{"compound": "In5ZrSc4", "space_group": "P4/mmm", "method": "DFT-r2SCAN", "bare intraband plasma frequency ħω_p [eV]": 3.50, "unscreened plasma energy (minimum over polarisation directions) [eV]": 2.06, "lowest plasmon energy [eV]": 13.35, "solar absorptance at zero transmittance [%]": 48, "T_vis of a 10 nm film [%]": 26, "width of the hyperbolic region [eV]": 0.00}
{"compound": "MgTi2Pt4Zn", "space_group": "R-3m", "method": "DFT-r2SCAN", "bare intraband plasma frequency ħω_p [eV]": 5.17, "lowest plasmon energy [eV]": 11.79, "−Re(ε)/Im(ε) at a wavelength of 633 nm": 0.08, "solar absorptance at zero transmittance [%]": 41, "T_vis of a 10 nm film [%]": 34, "width of the hyperbolic region [eV]": 0.00}
{"compound": "Ga2ZnLa8", "space_group": "C2/m", "method": "DFT-r2SCAN", "bare intraband plasma frequency ħω_p [eV]": 2.17, "unscreened plasma energy (minimum over polarisation directions) [eV]": 1.92, "lowest plasmon energy [eV]": 11.41, "−Re(ε)/Im(ε) at a wavelength of 633 nm": 0.41, "solar absorptance at zero transmittance [%]": 33, "T_vis of a 10 nm film [%]": 19}
{"compound": "Pd15ZrY4", "space_group": "P4/mmm", "method": "DFT-r2SCAN", "bare intraband plasma frequency ħω_p [eV]": 4.05, "lowest plasmon energy [eV]": 9.46, "solar absorptance at zero transmittance [%]": 50, "T_vis of a 10 nm film [%]": 15, "width of the hyperbolic region [eV]": 0.00, "average interband contribution to Im(ε) in the 800–2500 nm range": 6.1}
{"compound": "La4NiAl12", "space_group": "Im-3m", "method": "DFT-r2SCAN", "bare intraband plasma frequency ħω_p [eV]": 3.01, "lowest plasmon energy [eV]": 14.00, "−Re(ε)/Im(ε) at a wavelength of 633 nm": 0.09, "solar absorptance at zero transmittance [%]": 37, "T_vis of a 10 nm film [%]": 16, "average interband contribution to Im(ε) in the 800–2500 nm range": 45}
{"compound": "Nb5Ta6Ti", "space_group": "Immm", "method": "DFT-r2SCAN", "bare intraband plasma frequency ħω_p [eV]": 5.46, "unscreened plasma energy (minimum over polarisation directions) [eV]": 5.16, "lowest plasmon energy [eV]": 13.82, "−Re(ε)/Im(ε) at a wavelength of 633 nm": 0.40, "solar absorptance at zero transmittance [%]": 31, "T_vis of a 10 nm film [%]": 34}
{"compound": "ZnMg2Y", "space_group": "Cmcm", "method": "DFT-r2SCAN", "bare intraband plasma frequency ħω_p [eV]": 3.75, "unscreened plasma energy (minimum over polarisation directions) [eV]": 2.94, "lowest plasmon energy [eV]": 11.87, "−Re(ε)/Im(ε) at a wavelength of 633 nm": 0.78, "solar absorptance at zero transmittance [%]": 29, "T_vis of a 10 nm film [%]": 26}
{"compound": "AlHfSc", "space_group": "I4mm", "method": "DFT-r2SCAN", "bare intraband plasma frequency ħω_p [eV]": 3.88, "unscreened plasma energy (minimum over polarisation directions) [eV]": 2.82, "lowest plasmon energy [eV]": 15.50, "−Re(ε)/Im(ε) at a wavelength of 633 nm": 0.17, "solar absorptance at zero transmittance [%]": 42, "T_vis of a 10 nm film [%]": 24}
{"compound": "HfTiAs2", "space_group": "P-3m1", "method": "DFT-r2SCAN", "bare intraband plasma frequency ħω_p [eV]": 2.74, "unscreened plasma energy (minimum over polarisation directions) [eV]": 2.06, "lowest plasmon energy [eV]": 19.23, "solar absorptance at zero transmittance [%]": 46, "T_vis of a 10 nm film [%]": 31, "width of the hyperbolic region [eV]": 0.00}
{"compound": "Sn2IrRhCa", "space_group": "P4/nmm", "method": "DFT-r2SCAN", "bare intraband plasma frequency ħω_p [eV]": 3.54, "unscreened plasma energy (minimum over polarisation directions) [eV]": 2.35, "lowest plasmon energy [eV]": 12.83, "−Re(ε)/Im(ε) at a wavelength of 633 nm": 0.58, "solar absorptance at zero transmittance [%]": 38, "T_vis of a 10 nm film [%]": 34}
{"compound": "Sr3NiGa10", "space_group": "Pmmm", "method": "DFT-r2SCAN", "bare intraband plasma frequency ħω_p [eV]": 3.95, "unscreened plasma energy (minimum over polarisation directions) [eV]": 2.55, "lowest plasmon energy [eV]": 12.97, "solar absorptance at zero transmittance [%]": 43, "T_vis of a 10 nm film [%]": 24, "width of the hyperbolic region [eV]": 0.00}
{"compound": "InTi3C", "space_group": "Cmcm", "method": "DFT-r2SCAN", "bare intraband plasma frequency ħω_p [eV]": 3.33, "unscreened plasma energy (minimum over polarisation directions) [eV]": 1.89, "lowest plasmon energy [eV]": 15.86, "solar absorptance at zero transmittance [%]": 49, "T_vis of a 10 nm film [%]": 25, "width of the hyperbolic region [eV]": 0.00}
{"compound": "Al3Ga5Sr2", "space_group": "P-4m2", "method": "DFT-r2SCAN", "bare intraband plasma frequency ħω_p [eV]": 4.47, "unscreened plasma energy (minimum over polarisation directions) [eV]": 2.17, "lowest plasmon energy [eV]": 12.90, "solar absorptance at zero transmittance [%]": 39, "T_vis of a 10 nm film [%]": 14, "width of the hyperbolic region [eV]": 0.21}
{"compound": "NbHfCN", "space_group": "R3m", "method": "DFT-r2SCAN", "bare intraband plasma frequency ħω_p [eV]": 6.43, "unscreened plasma energy (minimum over polarisation directions) [eV]": 4.88, "lowest plasmon energy [eV]": 18.64, "−Re(ε)/Im(ε) at a wavelength of 633 nm": 0.85, "solar absorptance at zero transmittance [%]": 35, "T_vis of a 10 nm film [%]": 44}
{"compound": "Ca4PtAg", "space_group": "P4/mmm", "method": "DFT-r2SCAN", "bare intraband plasma frequency ħω_p [eV]": 3.51, "unscreened plasma energy (minimum over polarisation directions) [eV]": 3.46, "lowest plasmon energy [eV]": 3.22, "transparency window width above the plasmon energy [eV]": 0.00, "−Re(ε)/Im(ε) at a wavelength of 633 nm": 1.0, "solar absorptance at zero transmittance [%]": 35}
{"compound": "Al3CuRu2", "space_group": "Cmmm", "method": "DFT-r2SCAN", "bare intraband plasma frequency ħω_p [eV]": 4.47, "unscreened plasma energy (minimum over polarisation directions) [eV]": 4.10, "lowest plasmon energy [eV]": 20.93, "solar absorptance at zero transmittance [%]": 47, "T_vis of a 10 nm film [%]": 28, "width of the hyperbolic region [eV]": 0.00}
{"compound": "LaRhN", "space_group": "P42/mmc", "method": "DFT-r2SCAN", "bare intraband plasma frequency ħω_p [eV]": 3.97, "unscreened plasma energy (minimum over polarisation directions) [eV]": 0.63, "lowest plasmon energy [eV]": 12.55, "solar absorptance at zero transmittance [%]": 47, "T_vis of a 10 nm film [%]": 32, "width of the hyperbolic region [eV]": 0.21}
{"compound": "Sn4Pd3IrSc2", "space_group": "P-4m2", "method": "DFT-r2SCAN", "bare intraband plasma frequency ħω_p [eV]": 3.65, "unscreened plasma energy (minimum over polarisation directions) [eV]": 3.26, "lowest plasmon energy [eV]": 13.88, "−Re(ε)/Im(ε) at a wavelength of 633 nm": 0.22, "solar absorptance at zero transmittance [%]": 40, "T_vis of a 10 nm film [%]": 25}
{"compound": "Cu6AgZn12", "space_group": "R-3", "method": "DFT-r2SCAN", "bare intraband plasma frequency ħω_p [eV]": 8.67, "unscreened plasma energy (minimum over polarisation directions) [eV]": 8.50, "lowest plasmon energy [eV]": 12.27, "−Re(ε)/Im(ε) at a wavelength of 633 nm": 0.78, "solar absorptance at zero transmittance [%]": 21, "T_vis of a 10 nm film [%]": 21}
{"compound": "Al3PtSc2", "space_group": "P6_3/mmc", "method": "DFT-r2SCAN", "bare intraband plasma frequency ħω_p [eV]": 2.78, "unscreened plasma energy (minimum over polarisation directions) [eV]": 2.23, "lowest plasmon energy [eV]": 16.64, "solar absorptance at zero transmittance [%]": 45, "T_vis of a 10 nm film [%]": 25, "width of the hyperbolic region [eV]": 0.00}
{"compound": "Nb2Ti2Hf", "space_group": "P2_1/m", "method": "DFT-r2SCAN", "bare intraband plasma frequency ħω_p [eV]": 2.49, "unscreened plasma energy (minimum over polarisation directions) [eV]": 2.22, "lowest plasmon energy [eV]": 18.88, "−Re(ε)/Im(ε) at a wavelength of 633 nm": 0.41, "solar absorptance at zero transmittance [%]": 34, "T_vis of a 10 nm film [%]": 24}
{"compound": "AuCuV4C2", "space_group": "P-6m2", "method": "DFT-r2SCAN", "bare intraband plasma frequency ħω_p [eV]": 4.00, "unscreened plasma energy (minimum over polarisation directions) [eV]": 3.81, "lowest plasmon energy [eV]": 12.39, "−Re(ε)/Im(ε) at a wavelength of 633 nm": 0.06, "solar absorptance at zero transmittance [%]": 40, "T_vis of a 10 nm film [%]": 18}
{"compound": "SrCu3Ag2", "space_group": "P6/mmm", "method": "DFT-r2SCAN", "bare intraband plasma frequency ħω_p [eV]": 5.85, "unscreened plasma energy (minimum over polarisation directions) [eV]": 4.71, "lowest plasmon energy [eV]": 7.51, "−Re(ε)/Im(ε) at a wavelength of 633 nm": 1.5, "solar absorptance at zero transmittance [%]": 27, "T_vis of a 10 nm film [%]": 44}
{"compound": "Pt2Sn3", "space_group": "P63/mmc", "method": "DFT-r2SCAN", "bare intraband plasma frequency ħω_p [eV]": 5.66, "unscreened plasma energy (minimum over polarisation directions) [eV]": 4.09, "lowest plasmon energy [eV]": 14.89, "−Re(ε)/Im(ε) at a wavelength of 633 nm": 0.10, "solar absorptance at zero transmittance [%]": 37, "T_vis of a 10 nm film [%]": 19}
{"compound": "ErSi2", "space_group": "Cmcm", "method": "DFT-r2SCAN", "bare intraband plasma frequency ħω_p [eV]": 5.20, "unscreened plasma energy (minimum over polarisation directions) [eV]": 2.77, "lowest plasmon energy [eV]": 16.32, "solar absorptance at zero transmittance [%]": 43, "T_vis of a 10 nm film [%]": 32, "width of the hyperbolic region [eV]": 0.00}
{"compound": "Al4Pd3ScLa2", "space_group": "P-4m2", "method": "DFT-r2SCAN", "bare intraband plasma frequency ħω_p [eV]": 3.64, "unscreened plasma energy (minimum over polarisation directions) [eV]": 1.77, "lowest plasmon energy [eV]": 12.94, "−Re(ε)/Im(ε) at a wavelength of 633 nm": 0.53, "solar absorptance at zero transmittance [%]": 38, "T_vis of a 10 nm film [%]": 35}
{"compound": "GaZrSb", "space_group": "Fdd2", "method": "DFT-r2SCAN", "bare intraband plasma frequency ħω_p [eV]": 4.47, "unscreened plasma energy (minimum over polarisation directions) [eV]": 4.36, "lowest plasmon energy [eV]": 16.42, "solar absorptance at zero transmittance [%]": 44, "T_vis of a 10 nm film [%]": 21, "width of the hyperbolic region [eV]": 0.00}
{"compound": "Pd7In3", "space_group": "C2/m", "method": "DFT-r2SCAN", "bare intraband plasma frequency ħω_p [eV]": 4.50, "unscreened plasma energy (minimum over polarisation directions) [eV]": 3.77, "−Re(ε)/Im(ε) at a wavelength of 633 nm": 0.52, "solar absorptance at zero transmittance [%]": 35, "T_vis of a 10 nm film [%]": 25, "width of the hyperbolic region [eV]": 0.00}
{"compound": "AlPtPdLa", "space_group": "P-6m2", "method": "DFT-r2SCAN", "bare intraband plasma frequency ħω_p [eV]": 4.47, "unscreened plasma energy (minimum over polarisation directions) [eV]": 3.66, "lowest plasmon energy [eV]": 12.23, "−Re(ε)/Im(ε) at a wavelength of 633 nm": 0.39, "solar absorptance at zero transmittance [%]": 40, "T_vis of a 10 nm film [%]": 45}
{"compound": "GaCu5La2", "space_group": "Cmcm", "method": "DFT-r2SCAN", "bare intraband plasma frequency ħω_p [eV]": 3.27, "unscreened plasma energy (minimum over polarisation directions) [eV]": 2.50, "lowest plasmon energy [eV]": 12.33, "−Re(ε)/Im(ε) at a wavelength of 633 nm": 0.61, "solar absorptance at zero transmittance [%]": 35, "T_vis of a 10 nm film [%]": 33}
{"compound": "AlGa2Ag4", "space_group": "P-1", "method": "DFT-r2SCAN", "bare intraband plasma frequency ħω_p [eV]": 7.01, "unscreened plasma energy (minimum over polarisation directions) [eV]": 6.36, "lowest plasmon energy [eV]": 10.47, "−Re(ε)/Im(ε) at a wavelength of 633 nm": 1.0, "solar absorptance at zero transmittance [%]": 22, "T_vis of a 10 nm film [%]": 20}
{"compound": "AlRu5Si4", "space_group": "P4/mmm", "method": "DFT-r2SCAN", "bare intraband plasma frequency ħω_p [eV]": 5.48, "unscreened plasma energy (minimum over polarisation directions) [eV]": 4.66, "solar absorptance at zero transmittance [%]": 48, "T_vis of a 10 nm film [%]": 38, "average interband contribution to Im(ε) in the 800–2500 nm range": 9.9}